crystal & symmetry & case & functional & result & lab value \\
\hline
TiCrN2 & P4/mmm & - & DFT (PBE) & cell length a 2.976 Å; lattice parameter c 4.179 Å; mass per unit volume 5.737 g/cm3; mean nearest-neighbour (NN) spacing 2.089 Å; shortest interatomic distance 2.089 Å & - \\
Li2TiSiO5 & P4/nmm & Bi_Ti center, sublattice concentration 1/4 & DFT (PBEsol) & cell length a 6.519 Å; lattice parameter c 4.465 Å; mean shortest interatomic distance from the doping site 2.063 Å; change in cell volume per atom 4.480 % & - \\
Zr2N2ClBr & - & Ta_Zr center (site 1 of 2) in a sheet, sublattice concentration 1/8 & DFT (PBE) & cell length a 3.643 Å; thickness excluding van der Waals radii 6.378 Å; ⟨d⟩ from the doped site to its 4 NNs 2.028 Å; relative change in area per atom -0.229 % & - \\
HfGe2SiO8 & Cmmm & N_O center (next to 2 Ge and 1 Hf), x_N = 12.5% & DFT (PBEsol) & cell length a 6.281 Å; b 6.557 Å; lattice parameter c 5.866 Å; ⟨d⟩ from the doped site to its 3 NNs 2.011 Å; change in cell volume per atom 3.255 % & - \\
zinc-blende SiGe & - & - & DFT (PBE) & cell length a 5.600 Å; mass per unit volume 3.809 g/cm3; mean nearest-neighbour (NN) spacing 2.425 Å; d_min (non-H atoms only) 2.425 Å & - \\
ZrO2 & P42/nmc & Nb substituting for Zr, 1 in 8 & DFT (PBE) & cell length a 3.619 Å; lattice parameter c 5.252 Å; ⟨d⟩ from the doped site to its 4 NNs 2.008 Å; change in cell volume per atom -0.767 % & - \\
LaB6 & Pm-3m & Zr_La center, sublattice concentration 1/4 & r2SCAN meta-GGA & cell length a 4.140 Å; change in cell volume per atom -0.938 % & - \\
SiGe3 & P-6m2 & - & DFT (PBEsol) & cell length a 3.966 Å; lattice parameter c 13.02 Å & - \\
CrAsBr & P3m1 & Se substituting for Br, 1 in 9 & rev-vdW-DF2 & cell length a 3.564 Å; lattice parameter c 5.732 Å; ⟨d⟩ from the doped site to its 3 NNs 2.412 Å; change in cell volume per atom -3.513 % & - \\
SrAg4SbBi & R3m & Mg_Ag center (next to 9 Ag, 1 Bi, 3 Sb and 1 Sr), sublattice concentration 1/16 & DFT (PBEsol) & cell length a 4.711 Å; lattice parameter c 25.29 Å; ⟨d⟩ from the doped site to its 14 NNs 3.137 Å; change in cell volume per atom 0.536 % & - \\
Si3C2Ge & P21 & P_Ge center, sublattice concentration 1/4 & r2SCAN meta-GGA & cell length a 3.265 Å; b 5.501 Å; lattice parameter c 8.881 Å; ⟨d⟩ from the doped site to its 4 NNs 2.270 Å; change in cell volume per atom -1.527 % & - \\
fcc Pt & - & - & DFT (PBE) & cell length a 3.966 Å & a = 3.92 Å (cubic) \\
Co & Fd-3m & - & DFT (PBEsol) & cell length a 6.403 Å; mass per unit volume 8.947 g/cm3; mean nearest-neighbour (NN) spacing 2.394 Å; shortest interatomic distance 2.264 Å & Co (α, hexagonal, P63/mmc): density = 8.9 g/cm³ \\
Ni3Fe & I4/mmm & Ga substituting for Fe, 1 in 8 & DFT (PBE) & cell length a 3.546 Å; lattice parameter c 7.098 Å; ⟨d⟩ from the doped site to its 12 NNs 2.531 Å; change in cell volume per atom 0.397 % & - \\
MoSeTe & P-3m1 & - & PBE+D3(BJ) & cell length a 3.386 Å; lattice parameter c 13.22 Å & - \\
CoNiSi4 & R-3m & Mn substituting for Co, 1 in 4 & DFT (PBE) & cell length a 3.811 Å; lattice parameter c 18.72 Å; ⟨d⟩ from the doped site to its 8 NNs 2.318 Å; change in cell volume per atom 0.698 % & - \\
Zn4SnSiO8 & I-4 & - & DFT (PBEsol) & cell length a 7.163 Å; lattice parameter c 6.751 Å & - \\
Co2InSb & P21 & - & DFT (PBEsol) & cell length a 4.936 Å; b 4.923 Å; lattice parameter c 4.982 Å; mass per unit volume 9.737 g/cm3; mean nearest-neighbour (NN) spacing 2.524 Å; conventional-cell β 93.22 degrees & - \\
In2GaAlP4 & R3m & Cd_Al center, sublattice concentration 1/4 & DFT (PBE) & cell length a 4.061 Å; lattice parameter c 40.07 Å; ⟨d⟩ from the doped site to its 4 NNs 2.557 Å; change in cell volume per atom 1.233 % & - \\
HfZrCN & R3m & S_N center, sublattice concentration 1/7 & DFT (PBEsol) & cell length a 3.269 Å; lattice parameter c 16.11 Å; ⟨d⟩ from the doped site to its 6 NNs 2.462 Å; change in cell volume per atom 3.182 % & - \\
TiCoSi & P31m & - & DFT (PBE) & cell length a 6.023 Å; lattice parameter c 3.715 Å & - \\
ScGe2SbS5 & P3m1 & - & rVV10 & cell length a 3.863 Å; lattice parameter c 15.47 Å; mass per unit volume 3.924 g/cm3; mean nearest-neighbour (NN) spacing 2.657 Å; average interlayer spacing 15.47 Å & - \\
ScHf5 & P-62m & Ta substituting for Sc, 1 in 6 & DFT (PBEsol) & cell length a 5.470 Å; lattice parameter c 4.979 Å; ⟨d⟩ from the doped site to its 12 NNs 3.097 Å; change in cell volume per atom -0.645 % & - \\
HfSn2S4Se2 & Cm & - & PBE+D3(BJ) & cell length a 13.58 Å; b 3.691 Å; lattice parameter c 8.658 Å; mass per unit volume 5.523 g/cm3; mean nearest-neighbour (NN) spacing 2.594 Å; conventional-cell β 103.5 degrees & - \\
Ti2HfCN2 & P-3m1 & W_Ti center, sublattice concentration 1/8 & DFT-LDA & cell length a 3.072 Å; lattice parameter c 7.409 Å; ⟨d⟩ from the doped site to its 6 NNs 2.164 Å; change in cell volume per atom 0.272 % & - \\
Hf4AgCu & C2/m & - & DFT (PBEsol) & cell length a 11.78 Å; b 3.173 Å; lattice parameter c 6.366 Å; mass per unit volume 12.83 g/cm3; mean nearest-neighbour (NN) spacing 2.870 Å; conventional-cell β 105.6 degrees & - \\
Ti3Mo3Ga4 & Amm2 & Si substituting for Ga (site 3 of 3), 25% Si & DFT (PBEsol) & cell length a 3.357 Å; b 9.420 Å; lattice parameter c 9.520 Å; ⟨d⟩ from the doped site to its 9 NNs 2.547 Å; change in cell volume per atom -1.491 % & - \\
Al3AsSb2 & P3m1 & - & DFT (PBEsol) & cell length a 4.248 Å; lattice parameter c 10.42 Å; mass per unit volume 4.073 g/cm3; mean nearest-neighbour (NN) spacing 2.564 Å; shortest interatomic distance 2.468 Å & - \\
AsPTe3 & C2/m & - & r2SCAN+D3(BJ) & cell length a 14.54 Å; b 3.939 Å; lattice parameter c 9.770 Å; mass per unit volume 5.814 g/cm3; mean nearest-neighbour (NN) spacing 2.646 Å; conventional-cell β 93.77 degrees & - \\
TiW & Cmmm & Hf_Ti center, sublattice concentration 1/16 & DFT (PBEsol) & cell length a 3.147 Å; b 4.516 Å; lattice parameter c 4.438 Å; ⟨d⟩ from the doped site to its 8 NNs 2.780 Å; change in cell volume per atom 0.853 % & - \\
HfTiSi4 & F222 & Ni_Si center (14-fold site), sublattice concentration 1/24 & DFT (PBEsol) & cell length a 4.891 Å; b 8.351 Å; lattice parameter c 8.710 Å; ⟨d⟩ from the doped site to its 14 NNs 2.826 Å; change in cell volume per atom 0.062 % & - \\
fluorite-type CoSi2 & Fm-3m & Ni substituting for Co, 1 in 8 & DFT (PBEsol) & cell length a 5.315 Å; ⟨d⟩ from the doped site to its 8 NNs 2.326 Å; change in cell volume per atom 0.478 % & - \\